DFT results

With r²SCAN on HSE06 geometries, we obtain for P on N's site in wurtzite AlN (P63mc) (charge +1, spin 1/2, about C3v symmetry, nucleus: Al with 4 N at 1.88 to 1.90 Å, 3.63 Å from the atom with the most spin, mean of 6 alike) a ²⁷Al CQ of -1.96 MHz and a local spin population from Voronoi analysis of -0.001 electrons.
Calculations on the elementary step MoO2Br2* + * → MoO2Br* + Br* on Mo(110) with r²SCAN+rVV10//rev-vdW-DF2 (remark: this method puts whole depositions too far uphill) yield a ΔE_rxn (species adsorbed separately) of -0.24 eV.
Calculations on HfCl4 adsorbed on a full inhibitor layer of hexafluoroacetylacetone (enol) (bound by Hhfac → C5HO2F6* + ½ H2; 2.0 per nm²), less one molecule per cell, on W (110), bare (surface cell area 1.48 nm²) with r²SCAN+rVV10 (remark: not checked against measurements) yield an adsorption energy for molecular (undissociated) adsorption, negative if favorable of -2.49 eV.
With transition-state theory on r²SCAN+rVV10, we obtain for the reaction [C2H5O]* + Ru(EtCp)2 → EtCp* + [C2H5O]Ru(EtCp) (Ru(EtCp)2 = bis(ethylcyclopentadienyl)ruthenium) at a full inhibitor layer of ethanol (bound by EtOH → C2H5O* + ½ H2; 5.4 per nm²), less one molecule per cell, on Co (0001), bare (1.47 nm² supercell, gas pressure 10 Pa) (remark: not checked against measurements; a lower path may exist; from a constrained structure, not a true saddle; the final products' energy is unknown; the reference layer relaxed to a lower form; with estimated vibrations) a log10 of the net turnover frequency in s⁻¹ at 150 °C, neglecting competing reactions of -40.5, a log10 of the net turnover frequency in s⁻¹ at 250 °C, neglecting competing reactions of -33.0 and a log10 of the net turnover frequency in s⁻¹ at 350 °C, neglecting competing reactions of -27.9.
Calculations on the reaction [C11H19O2]* + Ru(tmm)(CO)3 → [C11H19O2]Ru(tmm)(CO)2* + CO (Ru(tmm)(CO)3 = tricarbonyl(trimethylenemethane)ruthenium) at a full inhibitor layer of 2,2,6,6-tetramethyl-3,5-heptanedione (enol) (bound by Hthd + NH2* → C11H19O2* + NH3; 1.7 per nm²), less one molecule per cell, on NH2/NH-terminated amorphous Si3N4 (4.3 NH2/nm², 4.3 NH/nm²) (1.16 nm² supercell, gas pressure 10 Pa) with transition-state theory on ωB97M-V//r²SCAN+rVV10 (remark: not checked against measurements; an unconfirmed saddle; its edge-sharing tetrahedra may be unusually reactive; one patch of a glass that a learned potential made; the reference layer relaxed to a lower form; the slab has a lower form; with estimated vibrations) yield a log10(k/s⁻¹) from the adsorbed state at 250 °C of -7.4.
Calculations on Si-doped polar orthorhombic Hf0.5Zr0.5O2 (Pca2₁) with Si on 6.25% of cation sites (Hf15Zr15Si2O64 SQS supercell, one configuration, matched to the polar phase's (001) plane at +1% biaxial strain, own lowest-energy orientation) with r²SCAN+rVV10 yield a volume per cation site of 33.90 Å^3 and a mean biaxial stress (tension positive) of 2.4 GPa.
Calculations on lone Cu atom on a substrate-free pristine 1H-WSe2 single layer (adsorption minimum, periodically repeated 81-atom sheet) with HSE06+rVV10 on r²SCAN+rVV10 geometries yield a highest occupied level relative to vacuum on the atom side of -4.06 eV and an E_LUMO vs. vacuum level on the side with the atom of -3.51 eV.
Calculations on the gas-phase ion-pair formation e⁻ + PH(tBu) → PH⁻ + tBu⁺ + e⁻ with PBE0-D3(BJ)//ωB97X-D3(BJ) (remark: not checked against measurements) yield a thermochemical threshold Eth(0 K) of 8.27 eV.
With r²SCAN+rVV10, we obtain for aluminum-doped Hf0.5Zr0.5O2 in the polar Pca2_1 phase, Al on 6.25% of cation sites with compensating V_O on 1.56% of O sites (film orientation (111), biaxial strain -2%, alloy model: one Hf15Zr15Al2O63 SQS, domain state: single, tensor axes: 1 = long axis, 3 = P direction from the fluorite reference) (remark: not checked against measurements; the polar phase is strongly distorted) a d33,eff of a clamped film along the film normal of -3.86 pm/V.
Calculations on Mo(N(CH3)2)2N adsorbed on Mo/N-terminated β-Mo2N(001) with RPBE//rev-vdW-DF2 (remark: the same calculation in rev-vdW-DF2 missed its lab check) yield a ΔE_form (ref. Mo(s), CH4(g), NH3(g), H2(g)) of 4.46 eV.
Calculations on WAlB (Cmcm) ((011) single crystal, transport along [100], fully diffuse surface scattering (p = 0)) with r²SCAN + a Boltzmann size-effect model (remark: not checked against measurements; its bulk resistivity comes from a calculation that missed its lab check) yield an electrical resistivity at T = 295 K for a square cross-section interconnect line with 5 nm width of 31.9 μΩ cm, an electrical resistivity at T = 295 K for a square cross-section interconnect line with 10 nm width of 22.0 μΩ cm and an electrical resistivity at T = 295 K for a square cross-section interconnect line with 20 nm width of 16.8 μΩ cm.
Calculations on an O atom (bonded to 3 Ga; 3.39 Å from the defect) at an O vacancy holding one H (charge -1; as H on metal; the missing O was bonded to 2 Ga and 1 Zn; nearest metals Ga at 1.2 Å, Ga at 1.8 Å, Zn at 2.5 Å, Ga at 3.3 Å and Ga at 3.3 Å) in gallium zinc oxide (amorphous, 5 Ga per 1 Zn) with r²SCAN (remark: not checked against measurements; a learned potential made the glass; metals trap two of the electrons, and in HSE06 such forms are almost never as stable as charge +1; without the cell's charged background, about 0.2 eV higher per unit of positive charge; with the core hole its sign may differ) yield a ΔEB(O 1s, initial state) with respect to the pristine-film O average of 0.29 eV and an initial-state O 1s core-level binding energy shift relative to the same atom in the defect-free structure of -0.04 eV.
Calculations on one Ta atom on free-standing monolayer 1H-MoS2 with O in place of both S atoms of one column with HSE06+rVV10 on r²SCAN+rVV10 geometries (remark: the same calculation in r2SCAN+rVV10 missed its lab check; a lower state that displaces an atom of the sheet isn't counted) yield a binding energy at the most stable site, relative to the free atom (positive = bound) of 5.64 eV and a ΔE at the most stable site, relative to an adatom on the defect-free sheet of -2.71 eV.
Calculations on gaseous RuOI2⁺ (doublet, cation of: diiodooxoruthenium) with ωB97X-D3(BJ) yield a zero-point energy of 0.128 eV.
With r²SCAN+rVV10, we obtain for a 5-atom Ir cluster on bare NiAl(110) (lowest heaped or upright form) a shortest Ir-Ir distance in the cluster of 2.51 Å, a distance to the nearest surface Al atom of 2.37 Å, a μ_spin(cluster), Hirshfeld of 2.3 μ_B and a cluster–substrate binding energy excluding the relaxation of the detached cluster (positive = bound) of 13.11 eV.
With HSE06 on r²SCAN geometries, we obtain for an O atom (bonded to 2 In, 1 Ga and 1 Zn; 3.40 Å from the defect) at an O vacancy holding one H (charge -1; as H on metal; the missing O was bonded to 2 Ga and 1 Zn; nearest metals Ga at 1.9 Å, Zn at 2.5 Å, Ga at 2.9 Å, Ga at 3.1 Å and In at 3.6 Å) in InGaZnO4 (amorphous) (remark: such values missed their lab check; a learned potential made the glass; metals trap two of the electrons, and in HSE06 such forms are almost never as stable as charge +1; includes a lasting rearrangement of the glass; the sign means little, as η is near 1) an oxygen-17 quadrupolar coupling C_Q of -3.05 MHz.